ordered Cd₀.₂₅Zn₀.₇₅Se [P4̄m2], positive charge carriers (holes) / HSE06 + spin-orbit coupling / (S²σ/τ)_max at T = 300 K 7.0 ×10¹⁰ W/(m K² s) / (S²σ/τ)_max at T = 600 K 19 ×10¹⁰ W/(m K² s) / (S²σ/τ)_max at T = 900 K 31 ×10¹⁰ W/(m K² s)
In₂Te₂S [Imm2], positive charge carriers (holes) / HSE06 + spin-orbit coupling / (PF/τ)_max (300 K, abs(S) ≥ 100 μV/K) 4.0 ×10¹⁰ W/(m K² s) / (PF/τ)_max (600 K, abs(S) ≥ 100 μV/K) 26 ×10¹⁰ W/(m K² s)
SbO₂F [Cc], electron transport / r²SCAN + spin-orbit coupling / (S²σ/τ)_max at T = 300 K 2.9 ×10¹⁰ W/(m K² s) / (S²σ/τ)_max at T = 600 K 8.0 ×10¹⁰ W/(m K² s) / (S²σ/τ)_max at T = 900 K 14 ×10¹⁰ W/(m K² s)
CsMgI3 [P63/mmc], holes / r²SCAN + spin-orbit coupling / (PF/τ)_max (300 K, abs(S) ≥ 100 μV/K) 9.8 ×10¹⁰ W/(m K² s)